Calculations on the reaction O-H* + MoCl5 → O-MoCl4* + HCl at a full inhibitor layer of 2,2,6,6-tetramethyl-3,5-heptanedione (enol) (bound by Hthd + OH* → C11H19O2* + H2O; 1.4 per nm²), less one molecule per cell, on amorphous SiO2 film surface with an areal OH density of 4.1/nm² (A = 1.45 nm², P = 10 Pa) with transition-state theory on rev-vdW-DF2//r2SCAN+rVV10 (remark: not checked against measurements; from a constrained structure, not a true saddle; one patch of a glass that a learned potential made; the products lie above the transition state; the slab has a lower form; with estimated vibrations) yield an Arrhenius E_a of the reaction from the adsorbed state at 400 °C of 0.46 eV, a log k (base 10, k in s⁻¹) for the surface reaction from the adsorbed state at 400 °C of 9.7 and a log10 of the reaction probability at 400 °C of -0.5.